| crystal | symmetry | system | functional | remark | result |
|---|---|---|---|---|---|
| amorphous Si3N4 with 4.3 NH2 and 4.3 NH per nm² | - | band of the symmetric N-H stretch of hydrogen-bonded NH2 bonded to Si (one mode per cell) at the reacting site before the step N-H* + Hf(NMe2)4 → N-Hf(NMe2)3* + HNMe2, 1.2 nm² cell | PBEsol | one small patch, and a learned potential made the glass | average length of the bonds undergoing the stretching vibration 1.021 angstrom |
| a single Mo adatom at an A step (with a square microfacet) of Re(0001) | - | - | transition-state theory on PBEsol with r2SCAN+rVV10's prefactor | the same calculation in r2SCAN+rVV10 missed its lab check on barriers | rate constant k(25 °C) per path for descent of the step by hopping 1e-07 s⁻¹; rate constant k(100 °C) per path for descent of the step by hopping 0.00088 s⁻¹; rate constant k(250 °C) per path for descent of the step by hopping 26 s⁻¹; rate constant k(400 °C) per path for descent of the step by hopping 8000 s⁻¹ |
| gallium monophosphide (GaP) | - | O dopant on a P site next to a Cd dopant on a Ga site, charge -1, spin 1/2, about C3v symmetry, nucleus: P with 4 Ga at 2.36 to 2.38 Å, 6.08 Å from the atom with the most spin, mean of 6 alike | PBEsol on HSE06 geometries | this charge is never the stable one; probably depends on the cell's size; the isotropic part lacks core polarization; in a test radical the isotropic part was over 25% off the all-electron value | isotropic hfcc a(³¹P) 65.3 MHz; dipolar ³¹P hyperfine coupling T (A∥ = A$_{iso}$ + 2T) 1.76 MHz |
| ruthenium monosilicide (RuSi) | Pm$\bar{3}$m | vacancy-assisted Rh migration, substitutional on the Si site, paired with V_Si | optB86b-vdW on r2SCAN geometries | the same calculation in r2SCAN missed its lab check; an upper bound | diffusion activation energy at constant vacancy concentration 1.92 eV |
| Zr-O bond breaking by H$_{3}$PO$_{4}$(aq) in ZrO$_{2}$ modeled as a Zr(OH)$_{3}$-OZr(OH)$_{3}$ cluster | - | explicit solvation by 3 further H2O, 1 mol dm⁻³ etchant, mechanism in which the metal first coordinates the new ligand | r2SCAN-D4/SMD//B3LYP-D4 | this method missed its lab check; includes the metal's uptake of water; the metal may hold too few waters; forms with a further bridge, which can be much lower, were left out | Gibbs free energy of the second transition state (H transfer) relative to the separated reactants at 25 °C -111.6 kJ/mol; ΔG(TS3, Zr–O cleavage) vs. separated reactants at 25 °C -82.2 kJ/mol |
| a single Nb adatom at an A step (with a square microfacet) of Ir(111) | - | - | transition-state theory on r2SCAN+rVV10 | this method missed its lab check on barriers | rate constant k(25 °C) per path for descent of the step by hopping 9.9e-07 s⁻¹; rate constant k(100 °C) per path for descent of the step by hopping 0.0051 s⁻¹; rate constant k(250 °C) per path for descent of the step by hopping 86 s⁻¹; rate constant k(400 °C) per path for descent of the step by hopping 19000 s⁻¹ |
| wurtzite AlN | P63mc | C on N's site next to interstitial H, charge +4, C1 symmetry, local vibrational mode: the 3rd highest of 4, a bend or wag of H across its bond to C | RPBE at r2SCAN's lattice | the structure may be metastable in r2SCAN | mode frequency (harmonic) 1122 cm-1 |
| hydrolysis of the Si–O bond in the SiO$_{2}$ cluster model Si(OSiH$_{3}$)(OH)$_{2}$-OH by H2O in aqueous solution | - | extra explicit H2O: 3, medium: pure water, mechanism: associative | PBE0-D3(BJ)/SMD//B3LYP-D4 | this method missed its lab check; in ωB97M-V/SMD it lies below a neighboring minimum, so is no barrier from that side | G(TS2, 2 H transfers) − G(separated reactants) at 25 °C 74.5 kJ/mol; Gibbs free energy change at 25 °C from the separated reactants to the third transition state (2 H transfers) 76.2 kJ/mol |